{"formula": "RbK2TeH", "sg": "P4/mmm", "case": "Br_Te, substituted fraction x = 1/8", "xc": "DFT (r2SCAN)", "net spin moment of the cell [μB]": 1, "largest spin moment on one atom [μB]": 0.034}
{"formula": "AgGeAsO5", "sg": "C2/c", "case": "neutral Ag vacancy, 32-atom cell", "xc": "TM", "net spin moment of the cell [μB]": 1, "largest spin moment on one atom [μB]": 0.193}
{"formula": "Zr6Si2O15F", "sg": "P1", "case": "middle pair", "xc": "optB88-vdW", "net spin moment of the cell [μB]": 0.047, "largest spin moment on one atom [μB]": 0.554}
{"formula": "Nb2MoO8", "sg": "P1", "case": "Sn_Nb (site 2 of 2), substituted fraction x = 1/6", "xc": "DFT (r2SCAN)", "net spin moment of the cell [μB]": 1, "largest spin moment on one atom [μB]": 0.821}
{"formula": "Sr3IrO6", "sg": "R-3", "case": "Cl_O (site 1 of 2), substituted fraction x = 1/24", "xc": "vdW-DF", "remark": "not the ground state", "net spin moment of the cell [μB]": 11, "largest spin moment on one atom [μB]": 1.497}
{"formula": "ZrGe2N4", "sg": "R3m", "case": "Al substituting for Ge (3-fold site), 1 in 8", "xc": "DFT (r2SCAN)", "net spin moment of the cell [μB]": 0.998, "largest spin moment on one atom [μB]": 0.073}
{"formula": "NaLa2C3O9F", "sg": "P-6m2", "case": "B_C (site 1 of 2), substituted fraction x = 1/9", "xc": "DFT (PBEsol)", "net spin moment of the cell [μB]": 0.914, "largest spin moment on one atom [μB]": 0.152}
{"formula": "NaPbIrH6", "sg": "F-43m", "case": "Ni_Ir, substituted fraction x = 1/4", "xc": "DFT (PBEsol)", "remark": "doubtful", "net spin moment of the cell [μB]": 0.407, "largest spin moment on one atom [μB]": 0.133}
{"formula": "K2Cr3O10", "sg": "P2_1/c", "case": "neutral V_O (site 4 of 10), 60-atom host supercell", "xc": "LDA+U", "net spin moment of the cell [μB]": 2, "largest spin moment on one atom [μB]": 1.142}
{"formula": "CuBC4N4", "sg": "P-43m", "case": "Ni_B, substituted fraction x = 1/4", "xc": "SCAN+rVV10", "net spin moment of the cell [μB]": 1, "largest spin moment on one atom [μB]": 0.208}
{"formula": "Cs2MnZnF6", "sg": "Fm-3m", "case": "In_Zn, substituted fraction x = 1/4", "xc": "DFT (PBEsol)", "net spin moment of the cell [μB]": 19, "largest spin moment on one atom [μB]": 4.380}
{"formula": "LiCrBr4", "case": "neutral V_Cr in a sheet, 36-atom host supercell", "xc": "DFT (PBEsol)", "net spin moment of the cell [μB]": 12, "largest spin moment on one atom [μB]": 2.766}
{"formula": "Ga2AlN3", "sg": "P-4m2", "case": "neutral V_Ga (site 3 of 3), 48-atom host supercell", "xc": "OFR2", "net spin moment of the cell [μB]": 3, "largest spin moment on one atom [μB]": 0.491}
{"formula": "D022 VPd3", "sg": "I4/mmm", "case": "In_Pd (site 2 of 2), substituted fraction x = 1/24", "xc": "DFT (r2SCAN)", "remark": "doubtful", "net spin moment of the cell [μB]": 11.67}
{"formula": "Cd3Hg3S5Te", "sg": "P3m1", "case": "Ga_Hg (site 3 of 3), substituted fraction x = 1/9", "xc": "DFT (r2SCAN)", "remark": "doubtful", "net spin moment of the cell [μB]": 0.333, "largest spin moment on one atom [μB]": 0.027}
{"formula": "FeVO4", "sg": "I-4m2", "case": "Zr_V, substituted fraction x = 1/4", "xc": "DFT (r2SCAN)", "remark": "doubtful: the cell isn't fully relaxed", "net spin moment of the cell [μB]": 0.142, "largest spin moment on one atom [μB]": 3.612}
{"formula": "MgMnIn4Se8", "sg": "R3m", "case": "I_Se (next to 4 In), substituted fraction x = 1/16", "xc": "hybrid DFT (HSE06)", "remark": "not the ground state", "net spin moment of the cell [μB]": 9.297, "largest spin moment on one atom [μB]": 4.560}
{"formula": "CaB2SnO6", "sg": "R-3", "case": "neutral V_Ca, 40-atom host supercell", "xc": "DFT (r2SCAN)", "net spin moment of the cell [μB]": 2, "largest spin moment on one atom [μB]": 0.130}
{"formula": "Mg3CdZn4O8", "sg": "C2", "case": "Ni substituting for Zn (site 1 of 3), 1 in 8", "xc": "PBEsol+SOC", "net spin moment of the cell [μB]": 2.005, "largest spin moment on one atom [μB]": 1.537, "largest orbital moment on one atom, in size [μB]": 0.240}
{"formula": "γ′-Ni3Al", "sg": "Pm-3m", "case": "Sb_Al, substituted fraction x = 1/8", "xc": "optB88-vdW", "remark": "doubtful", "net spin moment of the cell [μB]": 4.088}
{"formula": "K3CoN6O12", "sg": "Fm-3", "case": "neutral H interstitial, 44-atom cell", "xc": "DFT (PBEsol)", "net spin moment of the cell [μB]": 1, "largest spin moment on one atom [μB]": 0.222}
{"formula": "ordered Cd0.5Hg0.5C2N2Se2", "sg": "P1", "case": "Bi_Se, substituted fraction x = 1/8", "xc": "r²SCAN+rVV10", "net spin moment of the cell [μB]": 1, "largest spin moment on one atom [μB]": 0.202}
{"formula": "In3Ga4P3As4", "sg": "R3m", "case": "neutral In vacancy (next to 4 P), 42-atom cell", "xc": "DFT (r2SCAN)", "remark": "doubtful: the moment doesn't fit the electron count, so bands are partly filled on this k-mesh", "net spin moment of the cell [μB]": 2.111, "largest spin moment on one atom [μB]": 0.448}
{"formula": "2H-CrS2", "sg": "P6_3/mmc", "case": "Bi_Cr, substituted fraction x = 1/8", "xc": "TASK", "remark": "doubtful: the moment doesn't fit the electron count, so bands are partly filled on this k-mesh", "net spin moment of the cell [μB]": 14.16, "largest spin moment on one atom [μB]": 2.842}
{"formula": "NbMoCo4", "sg": "R-3m", "case": "neutral V_Co (site 1 of 3), 36-atom host supercell", "xc": "DFT (PBEsol)", "remark": "doubtful", "net spin moment of the cell [μB]": 3.535}
{"formula": "GeSi5", "sg": "P-6m2", "case": "Ga_Si (site 2 of 5), substituted fraction x = 1/40", "xc": "WC", "remark": "doubtful", "net spin moment of the cell [μB]": 0.312, "largest spin moment on one atom [μB]": 0.021}
{"formula": "rhombohedral LaGaO3", "sg": "R-3c", "case": "V substituting for Ga, 1 in 8", "xc": "DFT (PBEsol)", "net spin moment of the cell [μB]": 2, "largest spin moment on one atom [μB]": 1.482}
{"formula": "wurtz-stannite Ag2CdSiS4", "case": "Sb_Si, substituted fraction x = 1/4", "xc": "DFT (r2SCAN)", "net spin moment of the cell [μB]": 1, "largest spin moment on one atom [μB]": 0.227}
{"formula": "ordered In0.375Ga0.375Al0.25As", "sg": "R3m", "case": "neutral V_As (site 4 of 8), 64-atom host supercell", "xc": "r²SCAN+D3(BJ)-ATM", "remark": "doubtful", "net spin moment of the cell [μB]": 0.356, "largest spin moment on one atom [μB]": 0.048}
{"formula": "FeCo2PtN", "sg": "P4/mmm", "case": "neutral Fe_Pt, 30-atom host supercell", "xc": "hybrid DFT (HSE06)", "net spin moment of the cell [μB]": 44.59, "largest spin moment on one atom [μB]": 3.258}
{"formula": "Cd7S3Se2Te2", "sg": "Imm2", "case": "Sb_Te, substituted fraction x = 1/4", "xc": "hybrid DFT (HSE06)", "remark": "doubtful", "net spin moment of the cell [μB]": 0.000, "largest spin moment on one atom [μB]": 0.000}
{"formula": "ordered Sn0.4375Si0.5625", "sg": "Cm", "case": "neutral V_Si (site 4 of 9), 48-atom host supercell", "xc": "DFT (r2SCAN)", "remark": "doubtful: a label or description may not fit the structure that was computed", "net spin moment of the cell [μB]": 0.410, "largest spin moment on one atom [μB]": 0.065}